Calculations on the dissociation of adsorbed SiBr₃CH₃ to adsorbed SiBr₃ and CH₃ on Si-terminated TiSi(210) (lattice constants b < c < a) with harmonic transition-state theory on RPBE//rev-vdW-DF2 (remark: only an estimate, as no saddle converged) yield a 300 °C reverse rate constant per site at unit coverages, log10(k/s⁻¹) of 1.1 and a log10 of the reaction probability per incident gas molecule at 300 °C of -16.3.
Calculations on the elementary step Ir(cyclo[C(CH₂)CHCHCHCH])(CHD)* → Ir(CHD)* + cyclo[C(CH₂)CHCHCHCH]* over Ir(100) (chd: 1,3-cyclohexadiene) with harmonic transition-state theory on RPBE//rev-vdW-DF2 (remark: the barrier may be far too high, as the path may not begin at the reactant's lowest pose) yield a 300 °C reverse rate constant per site at unit coverages, log10(k/s⁻¹) of -6.9.
With harmonic transition-state theory on optB88-vdW//rev-vdW-DF2, we obtain for the reaction I2* → 2 I* on Ru/Si-terminated CsCl-type RuSi(110) (remark: the same calculation in rev-vdW-DF2 missed its lab check on barriers; no saddle, as the path falls straight to the products; a reactant or product has no intact minimum) a 300 °C reverse rate constant per site at unit coverages, log10(k/s⁻¹) of -4.5.
Calculations on the reaction Si2H6* → SiH3SiH2* + H* on Si-terminated C54-TiSi2(111) precovered with 5.9 I per nm² (1.36 nm² cell) with harmonic transition-state theory on RPBE//rev-vdW-DF2 (remark: the surface itself rearranges; the layer rearranges into a higher form than its reference, and a lower one may exist; the layer has a lower arrangement that the search missed) yield a 300 °C reverse rate constant per site at unit coverages, log10(k/s⁻¹) of 9.4.
Calculations on the reaction SiH2Cl2* → SiHCl2* + H* on Si-terminated CoSi2(111) precovered with 2.7 Me-amd per nm² (1.49 nm² cell, Me-amd: N,N'-dimethylacetamidinate) with harmonic transition-state theory on r2SCAN+rVV10//rev-vdW-DF2 (remark: the same calculation in rev-vdW-DF2 missed its lab check on clean surfaces' barriers; the layer rearranges into a lower form than its reference; the layer has a lower arrangement that the search missed) yield a 300 °C reverse rate constant per site at unit coverages, log10(k/s⁻¹) of 4.1.
Calculations on the reaction Al(dmap)I2* → AlI2* + dmap* on Al-terminated NiAl(100) (dmap: 1-dimethylamino-2-propoxide) with harmonic transition-state theory on r2SCAN+rVV10//rev-vdW-DF2 (remark: the same calculation in rev-vdW-DF2 missed its lab check on barriers; an adsorbate has partly split; close to its periodic image, so may depend on the cell's size) yield a 300 °C reverse rate constant per site at unit coverages, log10(k/s⁻¹) of 7.0.
Calculations on the reaction Rh(acac)(cod)* → Rh(cyclo[CCH2CH2CHCHCH2CH2CH])(acac)* + H* on Rh(211) (acac: acetylacetonate, cod: 1,5-cyclooctadiene) with harmonic transition-state theory on rev-vdW-DF2 (remark: this method missed its lab check on barriers; an adsorbate's ring lies on the surface, and has nearly left its metal) yield a 300 °C reverse rate constant per site at unit coverages, log10(k/s⁻¹) of 6.2.
With harmonic transition-state theory on rev-vdW-DF2, we obtain for Si₃H₈* ⟶ SiH₃SiH₂SiH₂* + H* on a 15.8 nm⁻² Si-precovered, Si-terminated PtSi(011) surface (b < a < c) (in-plane cell area 1.58 nm²) (remark: this method missed its lab check on clean surfaces' barriers; the surface itself rearranges; the layer rearranges into a lower form than its reference; an adsorbed state may be short-lived; the search may have missed a lower arrangement of the layer) a 300 °C reverse rate constant per site at unit coverages, log10(k/s⁻¹) of -5.6.